Calculated properties

According to r2SCAN molecular dynamics, the recoil ejection of S from the surface of bare zinc-blende ZnS(110) (one trajectory with 10.14 eV imparted along the outward normal to S lying 2.05 Å below the uppermost atom and held to the surface by 4 S-Zn bonds, 1.22 nm² surface cell at 0 K) has a force pulling the S atom back toward the surface at 72.05 fs of 0.55 eV/Å, a force pulling the S atom back toward the surface at 85.91 fs of 0.46 eV/Å, a force pulling the S atom back toward the surface at 103.64 fs of 0.44 eV/Å, a force pulling the S atom back toward the surface at 122.66 fs of 0.40 eV/Å, a force pulling the S atom back toward the surface at 139.52 fs of 0.31 eV/Å and a force pulling the S atom back toward the surface at 160.83 fs of 0.24 eV/Å. According to r2SCAN molecular dynamics, the recoil ejection of S from the surface of (110) surface of molybdenum, initially bare, with 14.3 sulfur atoms added per square nanometer (single trajectory, topmost S bonded to 1 surface Mo atom and given 6.231 eV of kinetic energy along the outward normal, 0.84 nm² supercell, T = 0 K) has a force pulling the S atom back toward the surface at 8.89 fs of 3.45 eV/Å, a force pulling the S atom back toward the surface at 19.31 fs of 2.64 eV/Å, a force pulling the S atom back toward the surface at 31.59 fs of 2.00 eV/Å, a force pulling the S atom back toward the surface at 45.98 fs of 1.48 eV/Å, a force pulling the S atom back toward the surface at 65.74 fs of 1.01 eV/Å and a force pulling the S atom back toward the surface at 92.46 fs of 0.54 eV/Å.